Calculations on monoclinic Sr<sub>2</sub>Au<sub>4</sub>ZnAgAl<sub>4</sub> (space group C2/m) with r2SCAN+SOC (remark: doubtful: it includes the strain energy of another functional's geometry) yield an E<sub>f</sub> of -0.57 eV/atom. With DFT (r2SCAN), we obtain for cubic TiCu<sub>2</sub>Al (space group Fm-3m) (+1.5% uniaxial strain along [110]) a DOS near E<sub>F</sub> (about ±0.2 eV) of 0.401 states/eV per atom, an avg. Fermi velocity v<sub>F</sub> of 5.261 10⁵ m/s, a strain-induced change in total energy of 1.364 meV per atom and a uniaxial stress σ (positive in tension) of 2.495 GPa. Calculations on trigonal Hf<sub>3</sub>S<sub>2</sub>Se<sub>3</sub>Te (space group P3m1) (-1.6% biaxial strain in the (0001) plane) with rVV10 yield a wavenumber of the lowest-lying optical phonon at the Brillouin zone centre (negative if imaginary) of 17.64 1/cm. With r2SCAN+rVV10, we obtain for WMo3Te8 (space group Imm2) (+1.5% biaxial strain in the (010) plane) a cell volume per atom of 26.3 A^3/atom. Experimentally, unstrained Mg3N2 (anti-bixbyite, Ia-3) has a band gap of 2.8 eV. Calculations on hexagonal magnesium nitride (Mg<sub>3</sub>N<sub>2</sub>) (space group P6<sub>3</sub>/mmc) (-2.25% biaxial strain in the (0001) plane) with HSE12 yield a calculated lowest direct band-gap energy E<sub>dir</sub> of 3.039 eV, a strain-induced change in total energy of 12.65 meV per atom and an average in-plane stress (σ<sub>xx</sub> + σ<sub>yy</sub>)/2 (tensile > 0) of -7.617 GPa. With MACE-MPA-0 (machine-learned potential), we obtain for orthorhombic Fe<sub>4</sub>Co<sub>2</sub>Al<sub>3</sub>Si<sub>3</sub> (space group Imm2) an E<sub>f</sub> of -0.52 eV/atom. With DFT (r2SCAN), we obtain for ε-titanium monoxide (+3% biaxial strain in the (0001) plane) a wavenumber of the lowest-lying optical phonon at the Brillouin zone centre (negative if imaginary) of 248.3 1/cm. Calculations on monoclinic LuScAl<sub>4</sub>S<sub>8</sub> (space group C2/m) with DFT-PBEsol yield an incompressibility of 81 GPa. Calculations on WTi5 (space group R32) (on the lattice of WAl5) with DFT-PBEsol yield a calculated energy gap of 0.00 eV. With DFT (r2SCAN), we obtain for tetragonal CaBeSi<sub>2</sub>N<sub>4</sub> (space group I-4) a hole effective mass (harmonic mean over directions) of 4.035 m_e. With r2SCAN+D3(BJ), we obtain for trigonal In<sub>4</sub>N<sub>3</sub>As (space group P3m1) (-3.6% uniaxial strain along [0001]) a uniaxial stress σ (positive in tension) of -4.833 GPa. With AM05, we obtain for Ta2Cu2Si2AsP (space group P4mm) a cell volume per atom of 14.2 A^3/atom. With DFT (LDA), we obtain for Cr2IrRh (space group P4/mmm) (remark: doubtful: the cell and its end members may not have kept one structure) a CrRh–CrIr mixing energy (P4/mmm endmembers as reference) of -5.908 meV per atom. Calculations on Sc4Nb3VSi4 (space group I-42m) with MACE-MPA-0 (machine-learned potential) (remark: doubtful: the cell is unstable against strain in DFT) yield an isotropic shear modulus μ (Hill approximation) of 43.08 GPa, a Young's modulus E in the Hill approximation of 115.5 GPa, a polycrystalline Poisson's ratio ν (Hill average) of 0.341, a longitudinal sound velocity v<sub>l</sub> (polycrystalline) of 6.100 km/s, a shear sound speed (polycrystalline) of 2.999 km/s and a Debye temperature from elastic constants of 382.8 K. With LDA (VWN), we obtain for tetragonal IrNi<sub>2</sub>GaB (space group P4/mmm) a DOS near E<sub>F</sub> (about ±0.2 eV) of 0.534 states/eV per atom. Calculations on trigonal CaMg<sub>5</sub>As<sub>4</sub> (space group P-3m1) (-3% biaxial strain in the (10-10) plane) with HSE12 yield a cell volume per atom of 21.4 A^3/atom. Calculations on Lu4Au3Li (space group P4/mmm) with HSE12s yield a DOS near E<sub>F</sub> (about ±0.2 eV) of 0.478 states/eV per atom. Calculations on MgCd2Zn2Se5 (space group I-4m2) (on the lattice of MgHg2Zn2Se5) with DFT-PBEsol (remark: without LO-TO splitting) yield a highest Γ-point phonon frequency of 312 1/cm. With hybrid DFT (HSE06), we obtain for NbCo2Cu (space group Fm-3m) (remark: doubtful: a missing or small moment may come from starting with too little spin, or none) a DOS near E<sub>F</sub> (about ±0.2 eV) of 0.162 states/eV per atom, an avg. Fermi velocity v<sub>F</sub> of 3.861 10⁵ m/s, an isotropic shear modulus μ (Hill approximation) of 87.20 GPa, a Young's modulus E in the Hill approximation of 232.1 GPa, a single-crystal elastic constant C11 of 286.5 GPa and a single-crystal elastic constant C12 of 199.2 GPa. Calculations on rhombohedral NbRhCo<sub>3</sub>Ni (space group R3m) with DFT-PBEsol yield a net magnetization of 0.75 μB/atom. With DFT-PBEsol, we obtain for KRb2TlCl6 (space group No. 148) (remark: without LO-TO splitting) a highest Γ-point phonon frequency of 251 1/cm. With DFT (r2SCAN), we obtain for trigonal Cd<sub>2</sub>HgTe<sub>3</sub> (space group P3m1) (remark: without LO-TO splitting) a highest Γ-point phonon frequency of 149 1/cm. With DFT (r2SCAN), we obtain for InGaSe2 (space group Cc) an E<sub>f</sub> of -0.56 eV/atom. With DFT-PBEsol, we obtain for trigonal Sc<sub>3</sub>As<sub>2</sub>Bi (space group P-3m1) (remark: without LO-TO splitting) a highest Γ-point phonon frequency of 265 1/cm. Calculations on monoclinic Tl<sub>3</sub>SbS<sub>3</sub> (space group Cm) (on the lattice of In3SbS3) with DFT-PBEsol yield a wavenumber of the lowest-lying optical phonon at the Brillouin zone centre (negative if imaginary) of -36.13 1/cm. Calculations on Hf3Te2Se (space group R32) with optB88-vdW yield a single-crystal elastic constant C44 of 100.5 GPa, a polycrystalline Poisson's ratio ν (Hill average) of 0.262, a longitudinal sound velocity v<sub>l</sub> (polycrystalline) of 4.209 km/s, a shear sound speed (polycrystalline) of 2.391 km/s and a Debye temperature from elastic constants of 279.6 K. Calculations on tetragonal KCd<sub>2</sub>InSe<sub>4</sub> (space group I-42m) with evGW0@r2SCAN yield a calculated lowest direct band-gap energy E<sub>dir</sub> of 1.738 eV. Calculations on hexagonal LiICl<sub>2</sub> (space group P6<sub>3</sub>/mmc) with r2SCANh+SOC yield a cell volume per atom of 27.2 A^3/atom. With DFT (r2SCAN), we obtain for orthorhombic Sc<sub>2</sub>ZrRu<sub>3</sub>Si<sub>3</sub> (space group Amm2) an E<sub>f</sub> of -0.99 eV/atom. Calculations on tetragonal LiCuAl<sub>2</sub>S<sub>4</sub> (space group I-4) with DFT-PBEsol yield a calculated lowest direct band-gap energy E<sub>dir</sub> of 2.338 eV. With DFT (r2SCAN), we obtain for PbSnSSe (space group Cm) a hole effective mass (harmonic mean over directions) of 0.429 m_e, an isotropic shear modulus μ (Hill approximation) of 14.21 GPa, a Young's modulus E in the Hill approximation of 35.59 GPa, a polycrystalline Poisson's ratio ν (Hill average) of 0.253 and a longitudinal sound velocity v<sub>l</sub> (polycrystalline) of 2.562 km/s. With DFT-PBEsol, we obtain for triclinic WVZrSnS<sub>8</sub> (space group P-1) a cell volume per atom of 20.7 A^3/atom.